Computed values

[PET-OMAD-S (machine-learned potential)] molybdenum tetraboride (Immm), (110) surface plane, d_slab = 15.2 Å: γ_surf = 2.28 J m⁻²
[MACE-MPA-0 (machine-learned potential)] CuPt-ordered GaAlAs2 (R3m), (11-20) surface, 10.1 Å film: γ_surf = 0.62 J m⁻²
[r2SCAN meta-GGA] Si3C2Sn (P3m1), (11-20) surface, 3.5 Å film: γ_surf = 0.70 J m⁻²
[DFT (PBEsol)] fcc cobalt metal, (110) surface plane, d_slab = 5.0 Å (remark: doubtful: it includes the strain energy of another functional's geometry): γ_surf = 2.85 J m⁻²; vs experimental value: Co (Fm-3m): mean surface energy = 2.282 J/m² (high temperature, near melting point)
[DFT (PBE)] FeSi-type RuGe, (001) surface plane, d_slab = 7.2 Å (remark: doubtful: it includes the strain energy of another functional's geometry): γ_surf = 1.58 J m⁻²
[DFT (PBE)] elemental ruthenium (Fm-3m), (111) surface plane, d_slab = 10.9 Å (remark: doubtful: it includes the strain energy of another functional's geometry): γ_surf = 2.34 J m⁻²
[r2SCAN meta-GGA] GaAlNAs (P3m1), (11-20) surface plane, d_slab = 9.0 Å (remark: doubtful: it includes the strain energy of another functional's geometry): γ_surf = 0.15 J m⁻²
[r2SCAN meta-GGA] Ti2N2O (Cc), (010) surface plane, d_slab = 5.1 Å: γ_surf = 1.48 J m⁻²
[PET-OMat-S (machine-learned potential)] Li4WO4 (I4/m), (101) surface, 11.7 Å film: γ_surf = 0.40 J m⁻²
[PET-OMAD-S (machine-learned potential)] SnSb2S2Te2 (R-3m), (10-11) surface plane, d_slab = 3.5 Å: γ_surf = 0.41 J m⁻²
[revTPSS] In2TeS (Pmn21), (110) surface, 7.8 Å film (remark: doubtful: it includes the strain energy of another functional's geometry): γ_surf = 0.16 J m⁻²
[DFT-LDA] Ga2NAs (R3m), (11-20) surface, 7.1 Å film (remark: doubtful: it includes the strain energy of another functional's geometry): γ_surf = 0.40 J m⁻²
[DFT (PBE)] YScInN3 (I4mm), (110) surface plane, d_slab = 4.7 Å: γ_surf = 0.83 J m⁻²
[r2SCAN+rVV10] MgO (Fm-3m), (110) surface, 8.9 Å film (remark: doubtful: it includes the strain energy of another functional's geometry): γ_surf = 2.68 J m⁻²; vs experimental value: MgO (Fm-3m): mean surface energy = 1.04 J/m² (total surface energy, extrapolated to 0 K, heat of solution)
[PBE+D3(BJ)] BaLa2Cl8 (C2/m), (100) surface, 12.6 Å film (remark: doubtful: it includes the strain energy of another functional's geometry): γ_surf = 0.41 J m⁻²
[DFT (PBE)] gamma-titanium monoaluminide (P4/mmm), (110) surface plane, d_slab = 12.0 Å: γ_surf = 1.63 J m⁻²
[DFT (PBE)] CaLiAs (P-62m), (10-10) surface plane, d_slab = 12.4 Å: γ_surf = 0.90 J m⁻²
[DFT-LDA] PdPTe (Cm), (010) surface plane, d_slab = 3.6 Å: γ_surf = 0.57 J m⁻²
[r2SCAN meta-GGA] K3P (P63/mmc), (0001) surface, 10.1 Å film (remark: doubtful: it includes the strain energy of another functional's geometry): γ_surf = 0.25 J m⁻²
[DFT (PBEsol)] NiCuSi (F-43m), (110) surface plane, d_slab = 5.7 Å: γ_surf = 1.64 J m⁻²
[PET-OMat-S (machine-learned potential)] ordered ZrSi1.5Ge0.5 (C2), (100) surface plane, d_slab = 6.7 Å: γ_surf = 1.56 J m⁻²
[DFT-LDA] Cs2PtC2 (P-3m1), (11-20) surface plane, d_slab = 11.5 Å (remark: doubtful: it includes the strain energy of another functional's geometry): γ_surf = 0.32 J m⁻²
[PBE+D3(BJ)] orthorhombic Cu2GeSe3 (Imm2), (100) surface, 8.0 Å film (remark: doubtful: it includes the strain energy of another functional's geometry): γ_surf = 0.52 J m⁻²
[PET-OMat-S (machine-learned potential)] PdNiSi2 (Pmn21), (100) surface, 5.1 Å film: γ_surf = 1.29 J m⁻²
[DFT (PBEsol)] ordered SrZr0.5Ti0.5O3 (I4/m), (100) surface plane, d_slab = 5.7 Å (remark: doubtful: it includes the strain energy of another functional's geometry): γ_surf = 1.10 J m⁻²
[PET-OMAD-S (machine-learned potential)] lautite (CuAsS) (Pnma), (001) surface, 8.2 Å film: γ_surf = 1.04 J m⁻²
[DFT (PBE)] cubic KBH4 (F-43m), (110) surface, 4.7 Å film: γ_surf = 0.18 J m⁻²
[r2SCAN meta-GGA] β-TaNO, (010) surface plane, d_slab = 10.1 Å (remark: doubtful: it includes the strain energy of another functional's geometry): γ_surf = 3.33 J m⁻²
[r2SCAN meta-GGA] Ni2Cu5 (C2/m), (100) surface plane, d_slab = 4.1 Å: γ_surf = 2.01 J m⁻²
[DFT (PBE)] anticotunnite sodium monosulfide, (010) surface plane, d_slab = 4.3 Å: γ_surf = 0.30 J m⁻²
[r2SCAN+rVV10] potassium aluminium tetrafluoride (I-4m2), (100) surface plane, d_slab = 18.3 Å: γ_surf = 0.30 J m⁻²
[EAM (force field)] L12 Ni3Fe, (111) surface plane, d_slab = 8.2 Å: γ_surf = 1.74 J m⁻²